DFT results

compound; case; method; remark; XPS chemical shift of Al 2p3/2 from the substrate component [eV]; initial-state contribution to the substrate-referenced aluminum 2p3/2 binding-energy shift [eV]; Al 2p3/2 final-state shift vs. the substrate line [eV]
bare amorphous Al2O3; "surface Al atom (bonded to 5 O; 2.4 Å below the adsorbate-free surface's top heavy atom) beside reacted BCl3 (split into BCl2 (on Al and O) and Cl (on Al)), coverage 0.90 per nm²"; r²SCAN ΔSCF on r²SCAN+rVV10 geometries; "its lab check passed, but had no case like this; one small patch, and a learned potential made the glass; other products may be lower"; 0.06; -0.06; 0.12